{"formula": "CdHgTe2", "sg": "R-3m, #166", "xc": "PET-MAD-S 1.6 (machine-learned potential)", "E_form [eV per atom]": -0.2}
{"formula": "In2AlN3", "sg": "Cmc2_1, #36", "case": "(100)-plane biaxial strain: -2.4%", "xc": "DFT (PBE)", "calculated smallest direct gap [eV]": 1.001}
{"formula": "B2 MgLa", "sg": "Pm-3m, #221", "xc": "r2SCAN meta-GGA", "density of states N(E) averaged over approximately E_F ± 0.2 eV [states/eV per atom]": 1.012, "avg. Fermi velocity v_F [10⁵ m/s]": 3.493}
{"formula": "Be (beryllium)", "sg": "Im-3m, #229", "measured": "density 1.806 g/cm³ (bcc, 1523 K), a = 2.551 Å (β, bcc, high-temperature phase)", "xc": "DFT (PBEsol)", "density [g/cm³]": 1.927, "mean nearest-neighbor separation [Å]": 2.161, "length of lattice vector a [Å]": 2.495, "shortest interatomic distance involving Be [Å]": 2.161}
{"formula": "WMoSe4", "sg": "P-6m2, #187", "case": "(0001)-plane biaxial strain: +1.5%", "xc": "PET-OMat-S+D3(BJ) (machine-learned potential)", "volume per atom [Å³/atom]": 20}
{"formula": "WSTe", "sg": "R3m", "case": "+0.5% biaxial strain in the (0001) plane", "xc": "PBE+D3(BJ)", "out-of-plane strain normal to (0001) [%]": -0.286}
{"formula": "AlP (aluminium phosphide)", "sg": "R-3m, #166", "case": "lattice fixed to that of GaP", "measured": "unstrained AlP (F-43m): Debye temperature 687 K (300 K)", "xc": "PET-OMat-S+D3(BJ) (machine-learned potential)", "c44 [GPa]": 34.97, "ν (Hill average)": 0.292, "isotropic aggregate V_P [km s⁻¹]": 7.719, "shear sound speed (polycrystalline) [km s⁻¹]": 4.181, "Debye temperature from elastic constants [K]": 509.0}
{"formula": "Mo5B2Si", "sg": "I4/mcm, #140", "xc": "DFT (PBE)", "density of states N(E) averaged over approximately E_F ± 0.4 eV [states/eV per atom]": 0.624}